## ZnFe5O9 in P21/c
r²SCAN+U results
calculated Eg^dir: 0.63 eV

## Nb2O5 in Pmmn, (001) surface, slab: large
the study of adsorption in HSE06 (starting from r²SCAN's structures) results
ΔE_ads(OH) at the HSE06 level: 2.32 eV

## Ta3Be2Si in Fd-3m, (210) surface
r2SCAN results
E_surf: 2.6 J m-2

## K2LiVO4 in Cmc21
r2SCAN results
ΔEf: -2.4 eV/atom

## Hf2O8VY in I222, #23
r2SCAN results
ΔEf: -3.5 eV/atom

## Mg4NbRh4Al in Cmmm, (010) surface, sites: 2
the study of adsorption in the RPA (on RPBE's orbitals and structures) results
energy of on-top CO relative to the most favourable alternative site in the random-phase approximation: 0.13 eV

## C12CsHf16Sb8 in P-3m1, #164
r²SCAN+rVV10 results
bulk modulus B: 64 GPa

## B3O6Y(001) in C2/c, #15
r²SCAN+rVV10 results
E_surf: 0.7 J m-2

## MgTiTeO6 in P321
NEVPT2 results
E(³T_2) of Ni²⁺: 0.83 eV
E(³T_1(F)) of Ni²⁺: 1.43 eV
ligand-field excitation energy to the ³T_1(P) state of nickel(II): 3.10 eV

## Y2MnV2Si3O12 in I41/acd
r²SCAN+U results
net magnetic moment μ: 0.0 μ_B/atom

## KAu in P213
r2SCAN results
net magnetic moment μ: 0.0 μ_B/atom

## CoGa3Ni2 in P-3m1, #164
r2SCAN results
shear modulus μ: 62 GPa
modulus of elasticity: 165 GPa

## Hf2Te2Ti in I4/mmm, #139
r²SCAN+D4 results
remark: the magnetic order is undecided
largest atom-resolved magnetic moment: 1.19 μB
saturation magnetization: 0.00 T
spin polarization ratio at the Fermi energy (absolute value): 0.00 %

## CaCu6Mg6(011) in Immm, #71
RPBE results
N adsorption energy (RPBE): -0.22 eV

## B5C2N5 in Pmma, #51
r2SCAN results
shear modulus μ: 94 GPa
modulus of elasticity: 227 GPa

## AcSeF in P4/nmm, (111) surface
r2SCAN results
E_surf: 0.6 J m-2

## P4Pa3 in I-43d, #220
r2SCAN results
ΔEf: -1.4 eV/atom

## AuS2Sc in R-3m, #166, P_S center
r²SCAN, against HSE06's band edges results
donor level below the CBM: 1.81 eV
acceptor level position above Ev: 0.67 eV
deepest defect transition level, from the nearer of the VBM and CBM: 0.67 eV
peak position of the acceptor luminescence band: 1.15 eV
defect capture barrier Eb (classical): 0.96 eV

## NiAlP in F-43m
r2SCAN results
net magnetic moment μ: 0.0 μ_B/atom

## Ce2O6Sr3 in C2/m, #12
HSE06 results
calculated energy gap: 2.6 eV

## Al6NiPt3 in P-3m1, #164
r2SCAN results
ΔEf: -1.0 eV/atom

## AlO32Ti15 in Amm2, #38
r²SCAN+U results
mass per unit volume: 3.82 g/cc
E_compound − E_competing phases: 31 meV/atom

## MgO6V2 in C2/m, #12, ion: Ni2+, site: Mg
NEVPT2 results
E(³T_2) of Ni²⁺: 0.87 eV
E(³T_1(F)) of Ni²⁺: 1.53 eV
ligand-field excitation energy to the ³T_1(P) state of nickel(II): 3.20 eV

## Cu2NiSn3 in P63/mmc, #194
LDA results
net magnetic moment μ: 0.0 μ_B/atom

## GeRu4SnTa2 in I41/amd, #141
r2SCAN results
bulk modulus B: 252 GPa

## Ir3O14Pb4Pt(10-1) in C2/m, #12
r2SCAN results
E_surf: 1.2 J m-2

## Hf2Rh7Sb7Ta4(1-32) in P1, #1
r2SCAN results
remark: may be polar
E_surf: 1.8 J m-2

## MgMn4O16Sc3Ti4 in P2/m, #10
r2SCAN results
net magnetic moment μ: 0.0 μ_B/atom

## La3CTe in Pnma, (101) surface
PBEsol results
work function: 2.9 eV

## AlCuZn2 in Pmm2, #25
r2SCAN results
net magnetic moment μ: 0.0 μ_B/atom

## BiS2Tl(100) in C2/m, #12
r2SCAN results
E_vac − E_VBM: 4.8 eV

## Al3Fe5MnTiW2(102) in I-4m2, #119, no spin
r2SCAN results
remark: may be polar
E_surf: 3.8 J m-2